At the isotropic Eliashberg theory in r2SCAN level, ZrTi3N3 (C2/m) shows a Tc from the isotropic Eliashberg equations using r2SCAN with any SOC correction applied of 1.5 K.
At the isotropic Eliashberg theory in r2SCAN level, cubic Be4CuSi (F-43m) (spin-orbit: if heavy) shows a Tc from the isotropic Eliashberg equations using r2SCAN with any SOC correction applied of 4.7 K.